First-principles data

ordered Ba0.5Sr0.5GaSi [P-3m1, #164]
functional: r²SCAN
formation energy: -0.56 eV/atom

Cr2Rb2Te6Ti [C2/m, #12]
functional: r²SCAN+rVV10
formation energy: -0.80 eV/atom

Cl6RbW [C2/c, #15]
functional: r²SCAN+U+rVV10
formation energy: -1.35 eV/atom

CsRb2WCl8 [P-1]
functional: r²SCAN+U+rVV10
formation energy: -1.59 eV/atom

AgAu6Sn [P-6m2, #187]
functional: r²SCAN
formation energy: -0.03 eV/atom

Fe2Ir3Rh [Cmcm, #63]
functional: r²SCAN
formation energy: -0.12 eV/atom

CeLaO2Te [I4mm, #107]
functional: r²SCAN
formation energy: -3.26 eV/atom

Ca2MnN3 [C2/c, #15]
functional: r²SCAN
formation energy: -0.98 eV/atom

Al2Fe5 [R-3m, #166]
functional: r²SCAN
formation energy: -0.19 eV/atom

PScTi2 [Cmcm, #63]
functional: r²SCAN
formation energy: -0.88 eV/atom

Sr2GeSi2 [C2/m]
functional: r²SCAN
formation energy: -0.45 eV/atom

CaIn2Pd9 [P4/mmm, #123]
functional: r²SCAN
formation energy: -0.48 eV/atom